Computed values

With transition-state theory on r2SCAN+rVV10, we obtain for one HF molecule in a-SiOₓ (x = 1.75, Si$_{40}$O$_{70}$ model) (at one cell's bottleneck, in a ring of 7 Si and 5 O atoms, centred 2 Å from the nearest atom of the undisturbed glass, closest contact H to O 1.42 Å) (remark: not checked against measurements; the glass is a bond-switching model; uncertain by an order of magnitude or more; a real film may be far more permeable) a log_10 of the 200 °C dilute-gas permeability through that cell, expressed in mol s⁻¹ m⁻¹ Pa⁻¹ of -18.9, a log_10 of the 400 °C dilute-gas permeability through that cell, expressed in mol s⁻¹ m⁻¹ Pa⁻¹ of -17.8 and a log_10 of the 900 °C dilute-gas permeability through that cell, expressed in mol s⁻¹ m⁻¹ Pa⁻¹ of -16.7.
With transition-state theory on r2SCAN+rVV10, we obtain for one NO molecule in organosilicate glass (SiCOH) with one methyl group to each Si (modelled as Si22C22O33H66) (at one cell's bottleneck, centred 2.22 Å from the nearest atom of the undisturbed glass, closest contact O to H 2.39 Å) (remark: not checked against measurements; the glass is a bond-switching model; the search can miss sites where the gas takes an electron or reacts; the gas only turns or shifts at the saddle; the barrier is only a lower bound for its path; a lower path may be missing; uncertain by an order of magnitude or more; a real film may be far more permeable) a log_10 of the 25 °C dilute-gas permeability through that cell, expressed in mol s⁻¹ m⁻¹ Pa⁻¹ of -16.9, a log_10 of the 200 °C dilute-gas permeability through that cell, expressed in mol s⁻¹ m⁻¹ Pa⁻¹ of -16.1 and a log_10 of the 400 °C dilute-gas permeability through that cell, expressed in mol s⁻¹ m⁻¹ Pa⁻¹ of -15.6.
Calculations on one Ar atom in LaAlO$_3$ glass (at one cell's bottleneck, in a ring of 1 Al, 3 La and 4 O atoms, centred 1.14 Å from the nearest atom of the undisturbed glass, closest contact Ar to O 2.52 Å) with transition-state theory on r2SCAN+rVV10 (remark: not checked against measurements; a learned potential made the glass; bonds of the glass change; uncertain by an order of magnitude or more; a real film may be far more permeable) yield a log_10 of the 25 °C dilute-gas permeability through that cell, expressed in mol s⁻¹ m⁻¹ Pa⁻¹ of -77.0, a log_10 of the 200 °C dilute-gas permeability through that cell, expressed in mol s⁻¹ m⁻¹ Pa⁻¹ of -53.8 and a log_10 of the 400 °C dilute-gas permeability through that cell, expressed in mol s⁻¹ m⁻¹ Pa⁻¹ of -42.1.
With transition-state theory on r2SCAN+rVV10, we obtain for one H2O molecule in GeSe$_2$ glass (bottleneck geometry for a single cell: centre to nearest atom of the empty glass 1.84 Å, shortest guest–glass separation H···Se 2.30 Å) (remark: not checked against measurements; a learned potential made the glass; a lower path may be missing; uncertain by an order of magnitude or more; a real film may be far more permeable) a log_10 of the 200 °C dilute-gas permeability through that cell, expressed in mol s⁻¹ m⁻¹ Pa⁻¹ of -15.8 and a log_10 of the 400 °C dilute-gas permeability through that cell, expressed in mol s⁻¹ m⁻¹ Pa⁻¹ of -15.5.
With transition-state theory on r2SCAN+rVV10, we obtain for one Ar atom in amorphous SiOₓ with x = 1.5 (modelled as Si44O66) (at one cell's bottleneck, in a ring of 10 Si and 9 O atoms, centred 2.53 Å from the nearest atom of the undisturbed glass, closest contact Ar to O 2.73 Å) (remark: not checked against measurements; the glass is a bond-switching model; uncertain by an order of magnitude or more; a real film may be far more permeable) a log_10 of the 25 °C dilute-gas permeability through that cell, expressed in mol s⁻¹ m⁻¹ Pa⁻¹ of -19.0, a log_10 of the 200 °C dilute-gas permeability through that cell, expressed in mol s⁻¹ m⁻¹ Pa⁻¹ of -17.2, a log_10 of the 400 °C dilute-gas permeability through that cell, expressed in mol s⁻¹ m⁻¹ Pa⁻¹ of -16.2 and a log_10 of the 900 °C dilute-gas permeability through that cell, expressed in mol s⁻¹ m⁻¹ Pa⁻¹ of -15.2.
Calculations on one HCl molecule in TiSi$_2$O$_6$ glass with transition-state theory on r2SCAN on r2SCAN+rVV10 geometries (remark: not checked against measurements; a learned potential made the glass; may hold only below about 10^5 Pa; for the intact gas, which may also react with the glass; uncertain by an order of magnitude or more; a real film may be far more permeable; in some cells counted from a lower form of the glass) yield a log10 of the permeation coefficient in mol/(m·s·Pa) (low-pressure limit, 25 °C, median of 5 cells) of -45.2.
With transition-state theory on r2SCAN+rVV10, we obtain for one H2 molecule in MgAl$_2$O$_4$ glass (at one cell's bottleneck, in a ring of 4 Al and 4 O atoms, centred 1.66 Å from the nearest atom of the undisturbed glass, closest contact H to O 1.93 Å) (remark: not checked against measurements; a learned potential made the glass; bonds of the glass change; a lower path may be missing; uncertain by an order of magnitude or more; a real film may be far more permeable) a log_10 of the 25 °C dilute-gas permeability through that cell, expressed in mol s⁻¹ m⁻¹ Pa⁻¹ of -53.6, a log_10 of the 200 °C dilute-gas permeability through that cell, expressed in mol s⁻¹ m⁻¹ Pa⁻¹ of -38.9 and a log_10 of the 400 °C dilute-gas permeability through that cell, expressed in mol s⁻¹ m⁻¹ Pa⁻¹ of -31.5.
Calculations on one HF molecule in amorphous GeO2 with transition-state theory on r2SCAN on r2SCAN+rVV10 geometries (remark: not checked against measurements; a learned potential made the glass; uncertain by an order of magnitude or more; a real film may be far more permeable; in some cells a lower path may be missing, or the gas reacts beyond the saddle, or one of the path's saddles is unconfirmed, so the barrier may be too low) yield a log10 of the permeation coefficient in mol/(m·s·Pa) (low-pressure limit, 200 °C, median of 5 cells) of -15.1 and a log10 of the permeation coefficient in mol/(m·s·Pa) (low-pressure limit, 400 °C, median of 5 cells) of -15.0.